DFT results

## amorphous ternary oxide containing indium and gallium in a mole ratio of 1 to 2, O atom (bonded to 3 Ga; 1.62 Å from the defect) at an O vacancy holding two H (charge +2; as one H on metal and a hydroxyl; the missing O was bonded to 2 In and 1 Ga; nearest metals Ga at 1.9 Å, In at 2.3 Å, In at 2.4 Å, In at 3.4 Å and Ga at 3.5 Å)
LAK on r2SCAN geometries results
remark: such values missed their lab check; a learned potential made the glass; includes a lasting rearrangement of the glass
¹⁷O quadrupole coupling C_Q (eQV_zz/h): 3.37 MHz

## InGaZnO4 (amorphous), O atom (bonded to 2 In and 1 Ga; 3.11 Å from the defect) at an O vacancy with one H 2.3 Å away (charge +1; as H on metal; the missing O was bonded to 1 In, 1 Ga and 2 Zn; the metals nearest to the vacant site are Ga at 2.0 Å, Zn at 2.2 Å, Zn at 2.4 Å, In at 3.0 Å and Ga at 3.1 Å)
LAK on r2SCAN geometries results
remark: such values missed their lab check; a learned potential made the glass
¹⁷O quadrupole coupling C_Q (eQV_zz/h): 3.68 MHz

## amorphous mixed oxide of indium, gallium and zinc in the atomic proportions 3:2:1, O atom (bonded to 2 In, 1 Ga and 1 Zn; 3.84 Å from the defect) at an O vacancy (charge 0; the missing O was bonded to 1 In, 1 Ga and 2 Zn; nearest metals In at 1.7 Å, Zn at 1.9 Å, Zn at 2.2 Å, Ga at 2.6 Å and In at 3.6 Å)
r²SCAN results
remark: such values missed their lab check; a learned potential made the glass; includes a lasting rearrangement of the glass
¹⁷O quadrupole coupling C_Q (eQV_zz/h): -2.75 MHz
asymmetry η_Q of the quadrupole coupling tensor: 0.56

## amorphous mixed oxide of indium, gallium and zinc in the atomic proportions 1:4:1, O atom (bonded to 1 In, 1 Ga and 1 Zn; 2.66 Å from the defect) at interstitial H (charge +1; as a hydroxyl; nearest metals Ga at 2.4 Å, In at 2.8 Å, Ga at 2.8 Å, Ga at 3.0 Å and In at 3.1 Å)
LAK on r2SCAN geometries results
remark: such values missed their lab check; a learned potential made the glass
¹⁷O quadrupole coupling C_Q (eQV_zz/h): -3.76 MHz

## amorphous ternary oxide containing gallium and zinc in a mole ratio of 1 to 1, O atom (bonded to 1 Ga and 2 Zn; 3.24 Å from the defect) at an O vacancy holding one H (charge +1; as H on metal; the missing O was bonded to 1 Ga and 3 Zn; nearest metals Ga at 1.9 Å, Zn at 2.1 Å, Zn at 2.7 Å, Ga at 2.8 Å and Zn at 3.1 Å)
r²SCAN results
remark: such values missed their lab check; a learned potential made the glass
¹⁷O quadrupole coupling C_Q (eQV_zz/h): 5.41 MHz
asymmetry η_Q of the quadrupole coupling tensor: 0.79

## amorphous mixed oxide of indium, gallium and zinc in the atomic proportions 2:3:1, O atom (bonded to 1 In and 2 Ga; 3.27 Å from the defect) at an O vacancy (charge 0; the missing O was bonded to 2 Ga and 1 Zn; nearest metals Ga at 0.9 Å, Ga at 2.0 Å, Zn at 2.2 Å, Zn at 2.9 Å and Ga at 3.2 Å)
HSE06 on r2SCAN geometries results
remark: such values missed their lab check; a learned potential made the glass; includes a lasting rearrangement of the glass
¹⁷O quadrupole coupling C_Q (eQV_zz/h): 4.89 MHz

## amorphous ternary oxide containing gallium and zinc in a mole ratio of 5 to 1, O atom (bonded to 3 Ga; to 2 Ga and 1 Zn without the defect; 3.95 Å from the defect) at interstitial H (charge +1; as a hydroxyl; nearest metals Ga at 2.5 Å, Ga at 2.6 Å, Ga at 2.6 Å, Ga at 2.7 Å and Ga at 3.3 Å)
LAK on r2SCAN geometries results
remark: such values missed their lab check; a learned potential made the glass; includes a lasting rearrangement of the glass
¹⁷O quadrupole coupling C_Q (eQV_zz/h): 4.82 MHz

## amorphous In-Ga oxide (In:Ga = 1:5), O atom (bonded to 3 Ga at 1.86 to 1.96 Å) (the higher in coupling of 2 such), defect-free, quenched sample 7
LAK on r2SCAN geometries results
remark: such values missed their lab check; a learned potential made the glass
¹⁷O quadrupole coupling C_Q (eQV_zz/h): 6.08 MHz

## amorphous In-Ga-Zn oxide (In:Ga:Zn = 1:3:6), O atom (bonded to 2 Ga and 2 Zn; 3.47 Å from the defect) at an O vacancy holding one H (charge +1; as H on metal; the missing O was bonded to 1 Ga and 3 Zn; nearest metals Zn at 1.8 Å, Zn at 1.8 Å, Zn at 2.7 Å, Zn at 2.9 Å and Ga at 2.9 Å)
LAK on r2SCAN geometries results
remark: such values missed their lab check; a learned potential made the glass; includes a lasting rearrangement of the glass
¹⁷O quadrupole coupling C_Q (eQV_zz/h): 1.14 MHz

## amorphous ternary oxide containing indium and zinc in a mole ratio of 2 to 1, O atom (bonded to 4 In; 3.96 Å from the defect) at interstitial H (charge +1; as a hydroxyl; nearest metals Zn at 2.4 Å, Zn at 2.5 Å, In at 2.6 Å, Zn at 2.6 Å and Zn at 3.0 Å)
HSE06 on r2SCAN geometries results
remark: such values missed their lab check; a learned potential made the glass
¹⁷O quadrupole coupling C_Q (eQV_zz/h): -2.99 MHz

## amorphous In-Zn oxide (In:Zn = 1:3), O atom (bonded to 1 In and 3 Zn; to 4 Zn without the defect; 2.43 Å from the defect) at an O vacancy (charge +2; the missing O was bonded to 2 In and 1 Zn; nearest metals In at 2.4 Å, In at 2.4 Å, Zn at 2.7 Å, Zn at 3.0 Å and Zn at 3.4 Å)
LAK on r2SCAN geometries results
remark: such values missed their lab check; a learned potential made the glass
¹⁷O quadrupole coupling C_Q (eQV_zz/h): -2.22 MHz

## amorphous ternary oxide containing indium and gallium in a mole ratio of 1 to 1, O atom (bonded to 3 Ga; 3.84 Å from the defect) at interstitial H (charge +1; as a hydroxyl; nearest metals In at 2.4 Å, Ga at 2.4 Å, Ga at 2.5 Å, In at 2.6 Å and In at 3.8 Å)
r²SCAN results
remark: such values missed their lab check; a learned potential made the glass
¹⁷O quadrupole coupling C_Q (eQV_zz/h): 6.86 MHz
asymmetry η_Q of the quadrupole coupling tensor: 0.25